{"formula": "TaPt3", "sg": "Pm-3m", "xc": "DFT-LDA", "heat of formation [eV per atom]": -0.56}
{"formula": "Sc2AlN3", "sg": "P-3m1", "xc": "DFT (PBEsol)", "heat of formation [eV per atom]": -1.80}
{"formula": "Sc2Cd3SnO8", "sg": "Cm", "xc": "DFT (PBEsol)", "heat of formation [eV per atom]": -2.03}
{"formula": "HfZrTi2O8", "sg": "C2/m", "xc": "r2SCAN+D3(BJ)", "remark": "doubtful: it includes the strain energy of another functional's geometry", "heat of formation [eV per atom]": -3.41}
{"formula": "YCoO3 (yttrium orthocobaltite)", "sg": "R3c", "xc": "revPBE", "remark": "doubtful: it includes the strain energy of another functional's geometry", "heat of formation [eV per atom]": -2.15}
{"formula": "Ga2NP", "sg": "R3m", "xc": "SCAN", "remark": "doubtful: it includes the strain energy of another functional's geometry", "heat of formation [eV per atom]": -0.25}
{"formula": "BeBi3PS4", "sg": "P-43m", "xc": "DFT (PBE)", "heat of formation [eV per atom]": -0.18}
{"formula": "In2GaAs3", "sg": "P3m1", "xc": "r2SCAN meta-GGA", "remark": "doubtful: it includes the strain energy of another functional's geometry", "heat of formation [eV per atom]": -0.39}
{"formula": "InScSi2O7", "sg": "C2", "xc": "DFT (PBEsol)", "remark": "doubtful: it includes the strain energy of another functional's geometry", "heat of formation [eV per atom]": -2.76}
{"formula": "Au2CuInSn4", "sg": "P2/m", "xc": "r2SCAN meta-GGA", "heat of formation [eV per atom]": -0.04}
{"formula": "CaHgSnSe3", "sg": "P-6", "xc": "MACE-MPA-0 (machine-learned potential)", "heat of formation [eV per atom]": -0.61}
{"formula": "Zn2HfSnO6", "sg": "R3", "xc": "DFT-LDA", "remark": "doubtful: it includes the strain energy of another functional's geometry", "heat of formation [eV per atom]": -2.41}
{"formula": "ordered TlIn0.5Ga0.5Se2", "sg": "I-42m", "xc": "DFT-LDA", "heat of formation [eV per atom]": -0.51}
{"formula": "Mg9Tb11Ni4", "sg": "Cmmm", "xc": "DFT (PBE)", "heat of formation [eV per atom]": -0.22}
{"formula": "PtRhNiAl3", "sg": "P3m1", "xc": "SevenNet-0 (machine-learned potential)", "heat of formation [eV per atom]": -0.92}
{"formula": "Mg14WGa", "sg": "Amm2", "xc": "PBE+D3(BJ)-ATM", "remark": "doubtful: it includes the strain energy of another functional's geometry", "heat of formation [eV per atom]": 0.13}
{"formula": "CuAl5Se8", "sg": "F-43m", "xc": "DFT (PBEsol)", "heat of formation [eV per atom]": -0.78}
{"formula": "BiSbSe3", "sg": "Cm", "xc": "MACE-MPA-0 (machine-learned potential)", "remark": "doubtful: it includes the strain energy of another functional's geometry", "heat of formation [eV per atom]": -0.26}
{"formula": "SrYIr4C4", "sg": "F222", "xc": "DFT (PBE)", "remark": "doubtful: it includes the strain energy of another functional's geometry", "heat of formation [eV per atom]": 0.12}
{"formula": "Au2CuSn3", "sg": "C2/m", "xc": "PET-MAD-S 1.6 (machine-learned potential)", "heat of formation [eV per atom]": -0.08}
{"formula": "CdGeO2I2", "sg": "Pmm2", "xc": "PBE+D3(BJ)", "heat of formation [eV per atom]": -0.90}
{"formula": "Ti2S", "sg": "P-3m1", "xc": "SevenNet-0 (machine-learned potential)", "heat of formation [eV per atom]": -1.02}
{"formula": "Sc5Al2N7", "sg": "C2/m", "xc": "r2SCAN+rVV10", "remark": "doubtful: it includes the strain energy of another functional's geometry", "heat of formation [eV per atom]": -1.98}
{"formula": "ordered KCaAs0.5Sb0.5", "sg": "P4mm", "xc": "r2SCAN meta-GGA", "remark": "doubtful: it includes the strain energy of another functional's geometry", "heat of formation [eV per atom]": -1.00}
{"formula": "CoFe", "sg": "R-3m", "xc": "DFT (PBEsol)", "heat of formation [eV per atom]": 0.08}
{"formula": "TaZrN2", "sg": "P4/mmm", "xc": "TPSS", "remark": "doubtful: it includes the strain energy of another functional's geometry", "heat of formation [eV per atom]": -1.36}
{"formula": "V2CrCo6Ni3", "sg": "R-3m", "xc": "DFT (PBE)", "heat of formation [eV per atom]": -0.14}
{"formula": "In4N3As", "sg": "Pmm2", "xc": "r2SCAN+D3(BJ)", "remark": "doubtful: it includes the strain energy of another functional's geometry", "heat of formation [eV per atom]": -0.08}
{"formula": "ordered Mg0.25Hg0.75S0.5Te0.5", "sg": "P3m1", "xc": "PBE+D3(BJ)", "heat of formation [eV per atom]": -0.48}
{"formula": "InSe (indium(II) selenide)", "sg": "P63/mmc", "xc": "r2SCAN+D4", "heat of formation [eV per atom]": -0.52, "lab value": "InSe (rhombohedral, R3m): formation enthalpy -118 kJ/mol (298 K)"}
{"formula": "HfZrTaN3", "sg": "P3m1", "xc": "LAK", "remark": "doubtful: it includes the strain energy of another functional's geometry", "heat of formation [eV per atom]": -1.47}
{"formula": "ZrSi (zirconium monosilicide)", "sg": "Cmmm", "xc": "PET-MAD-S 1.6 (machine-learned potential)", "heat of formation [eV per atom]": -0.56, "lab value": "ZrSi (phase not stated): formation enthalpy -159 kJ/mol"}